{"compound": "Br2Cs5NbS4", "space_group": "No. 38", "method": "r2SCAN+rVV10", "electron density-of-states effective mass [m0]": 2.2, "CB effective density of states at 300 K [cm⁻³]": 8e+19, "energy separation to the next conduction band [eV]": 0.02, "hole mass [m0]": 4.3, "hole DOS mass mdh [m0]": 10, "hole effective density of states (Nv) at 300 K [cm⁻³]": 8.1e+20}
{"compound": "C4H10CaN2O10", "space_group": "No. 15", "method": "r2SCAN+rVV10", "electron density-of-states effective mass [m0]": 6.7, "CB effective density of states at 300 K [cm⁻³]": 4.4e+20, "energy separation to the next conduction band [eV]": 0.01, "hole mass [m0]": 13, "hole DOS mass mdh [m0]": 12, "hole effective density of states (Nv) at 300 K [cm⁻³]": 1.1e+21}
{"compound": "NaSTeY", "space_group": "No. 160", "method": "r2SCAN+rVV10", "electron density-of-states effective mass [m0]": 1.5, "CB effective density of states at 300 K [cm⁻³]": 4.5e+19, "energy separation to the next conduction band [eV]": 2.07, "hole mass [m0]": 0.65, "hole DOS mass mdh [m0]": 1.5, "hole effective density of states (Nv) at 300 K [cm⁻³]": 4.6e+19}
{"compound": "Al2Cr4Se9", "space_group": "No. 165", "method": "DFT-r2SCAN", "electron density-of-states effective mass [m0]": 0.56, "CB effective density of states at 300 K [cm⁻³]": 1.1e+19, "energy offset of the next same-spin conduction band [eV]": 0.19, "energy of the opposite-spin conduction band minimum above the CBM [eV]": 0.78, "hole mass [m0]": 0.54, "hole DOS mass mdh [m0]": 0.34}
{"compound": "DyS4TbTl2", "space_group": "No. 10", "method": "r2SCAN+rVV10", "electron density-of-states effective mass [m0]": 1.9, "CB effective density of states at 300 K [cm⁻³]": 6.4e+19, "energy separation to the next conduction band [eV]": 0.02, "hole mass [m0]": 0.36, "hole DOS mass mdh [m0]": 0.40, "hole effective density of states (Nv) at 300 K [cm⁻³]": 6.3e+18}
{"compound": "KNpO4", "space_group": "No. 14", "method": "DFT-r2SCAN", "electron density-of-states effective mass [m0]": 40, "CB effective density of states at 300 K [cm⁻³]": 6.3e+21, "energy separation to the next conduction band [eV]": 0.00, "hole mass [m0]": 2.4, "hole DOS mass mdh [m0]": 3.0, "hole effective density of states (Nv) at 300 K [cm⁻³]": 1.3e+20}
{"compound": "BrO3ScSe", "space_group": "No. 62", "method": "DFT-r2SCAN", "electron density-of-states effective mass [m0]": 10, "CB effective density of states at 300 K [cm⁻³]": 8.5e+20, "energy separation to the next conduction band [eV]": 0.00, "hole mass [m0]": 4.3, "hole DOS mass mdh [m0]": 9.5, "hole effective density of states (Nv) at 300 K [cm⁻³]": 7.3e+20}
{"compound": "RbReCl4", "space_group": "Cmcm", "method": "r2SCAN+rVV10", "electron density-of-states effective mass [m0]": 6.6, "CB effective density of states at 300 K [cm⁻³]": 4.2e+20, "energy separation to the next conduction band [eV]": 0.00, "hole mass [m0]": 4.2, "hole DOS mass mdh [m0]": 3.9, "hole effective density of states (Nv) at 300 K [cm⁻³]": 2e+20}
{"compound": "C7H8O2S", "space_group": "No. 2", "method": "r2SCAN+rVV10", "electron density-of-states effective mass [m0]": 5.1, "CB effective density of states at 300 K [cm⁻³]": 2.9e+20, "energy separation to the next conduction band [eV]": 0.23, "hole mass [m0]": 4.2, "hole DOS mass mdh [m0]": 5.2, "hole effective density of states (Nv) at 300 K [cm⁻³]": 2.9e+20}
{"compound": "Na2S", "space_group": "P63/mmc", "method": "DFT-r2SCAN", "electron density-of-states effective mass [m0]": 0.27, "CB effective density of states at 300 K [cm⁻³]": 3.6e+18, "energy separation to the next conduction band [eV]": 1.74, "hole mass [m0]": 0.78, "hole DOS mass mdh [m0]": 1.0, "hole effective density of states (Nv) at 300 K [cm⁻³]": 2.6e+19}
{"compound": "C3H6N10O", "space_group": "No. 14", "method": "r2SCAN+rVV10", "electron density-of-states effective mass [m0]": 9.5, "CB effective density of states at 300 K [cm⁻³]": 7.3e+20, "energy separation to the next conduction band [eV]": 0.00, "hole mass [m0]": 9.1, "hole DOS mass mdh [m0]": 5.8, "hole effective density of states (Nv) at 300 K [cm⁻³]": 3.5e+20}
{"compound": "ZnNiVO(PO4)2", "space_group": "Pnma", "method": "r2SCAN+U", "electron density-of-states effective mass [m0]": 10, "CB effective density of states at 300 K [cm⁻³]": 8.3e+20, "energy offset of the next same-spin conduction band [eV]": 0.00, "hole mass [m0]": 10, "hole DOS mass mdh [m0]": 10, "hole effective density of states (Nv) at 300 K [cm⁻³]": 8.1e+20}